At the DFT (r2SCAN) level, CFLaN$_2$ (space group Cmcm, No. 63) shows an energy of formation of -1.90 eV/atom.
According to DFT (r2SCAN), ordered K$_{0.5}$Li$_{0.5}$InSb (space group P3m1, No. 156) has an energy of formation of -0.48 eV/atom.
According to DFT (PBEsol), AlMg$_2$Pt (space group F$\bar{4}$3m, No. 216) has an energy of formation of -0.53 eV/atom.
According to DFT (r2SCAN), LaMgPd (space group P$\bar{6}$2m, No. 189) has an energy of formation of -0.67 eV/atom.
At the optB86b-vdW level, Ge2Sb2Se3S2 (space group P-3m1) shows an energy of formation of -0.27 eV/atom.
At the DFT (r2SCAN) level, MgNaO$_4$P (space group I$\bar{4}$, No. 82) shows an energy of formation of -2.67 eV/atom.
According to DFT (r2SCAN), HfO$_6$SnSr$_2$ (space group P2$_1$/m, No. 11) has an energy of formation of -3.08 eV/atom.
At the r²SCAN+D4 level, Li$_2$N$_7$Ti$_3$ (space group R$\bar{3}$m, No. 166) shows an energy of formation of -1.22 eV/atom.
According to DFT (r2SCAN), TlZrS2 (space group P63/mmc) has an energy of formation of -1.35 eV/atom.
At the DFT (r2SCAN) level, As$_2$Ru$_3$SbZr$_3$ (space group P$\bar{6}$2m, No. 189) shows an energy of formation of -0.85 eV/atom.
According to DFT (r2SCAN), LuZn12 (space group I4/mmm) has an energy of formation of -0.18 eV/atom.
According to r²SCAN+D4, AgCuI$_2$ (space group P$\bar{4}$m2, No. 115) has an energy of formation of -0.21 eV/atom.
At the DFT (PBE) level, B$_4$Os$_4$Rh$_3$ (space group Fmmm, No. 69) shows an energy of formation of 0.02 eV/atom.
At the DFT (r2SCAN) level, Li$_2$Mg$_2$S$_3$ (space group R$\bar{3}$m, No. 166) shows an energy of formation of -1.58 eV/atom.
According to hybrid DFT (HSE06), CaRe2O8 (space group P-3m1) has an energy of formation of -2.01 eV/atom.
At the DFT (r2SCAN) level, Br$_3$Na (space group R$\bar{3}$m, No. 166) shows an energy of formation of -0.88 eV/atom.